AM05 run on AuAg3Ti4Zr4 (No. 107) finished: mean density of states in a window of roughly ±0.4 eV centred on E_F = 0.908 states/eV per atom
r2SCAN meta-GGA run on Rh5Ir5Mn2 (No. 47), shear strain of +4.5% between the [010] and [100] directions finished: mean density of states in a window of roughly ±0.4 eV centred on E_F = 0.956 states/eV per atom, spin polarization ratio near the Fermi energy = 25.50 %, maximum site-projected spin moment = 3.474 μ_B
EV93 run on Bi2In8Ag (No. 12) finished: mean density of states in a window of roughly ±0.4 eV centred on E_F = 0.448 states/eV per atom
HSE06 hybrid DFT run on SnPu3 (No. 99), biaxially strained by +1.5% in the (100) plane (remark: doubtful: the cells may be in different spin or electronic states, so their differences needn't come from the stated change) finished: mean density of states in a window of roughly ±0.4 eV centred on E_F = 0.619 states/eV per atom
optB88-vdW run on Ba3Au2Zn2P4 (P-3m1), -3% biaxial strain in the (0001) plane, other dimensions held finished: mean density of states in a window of roughly ±0.4 eV centred on E_F = 0.180 states/eV per atom
optB88-vdW run on MnCo2Ni9 (P4/mmm) finished: mean density of states in a window of roughly ±0.4 eV centred on E_F = 1.248 states/eV per atom, spin polarization ratio near the Fermi energy = -55.31 %, maximum site-projected spin moment = 3.248 μ_B
GGA-PBEsol run on Cd5ZnBa5 (No. 38) finished: mean density of states in a window of roughly ±0.4 eV centred on E_F = 0.875 states/eV per atom
MS-B86bl run on HfW4Si3C8 (P3m1) finished: mean density of states in a window of roughly ±0.4 eV centred on E_F = 0.420 states/eV per atom
GGA-PBEsol run on CaCu4As2 (P42/mnm) finished: mean density of states in a window of roughly ±0.4 eV centred on E_F = 0.238 states/eV per atom
r2SCAN meta-GGA run on La8P2Te4SeS (No. 12) finished: mean density of states in a window of roughly ±0.4 eV centred on E_F = 0.446 states/eV per atom, G_H = 36.25 GPa, E_VRH = 91.77 GPa, isotropic Poisson ratio (VRH) = 0.266, v_L (polycrystal) = 4.329 km s⁻¹, aggregate shear-wave velocity V_S = 2.445 km s⁻¹
r2SCAN meta-GGA run on Cu4In3Bi (C2/m) finished: mean density of states in a window of roughly ±0.4 eV centred on E_F = 0.368 states/eV per atom
r2SCAN meta-GGA run on Pt2Ni3TiAl6 (Amm2), +2.25% uniaxial strain along [100], other dimensions held (remark: doubtful: the average over energy may be far from the value at the Fermi level itself, and can even change the other way) finished: mean density of states in a window of roughly ±0.4 eV centred on E_F = 0.438 states/eV per atom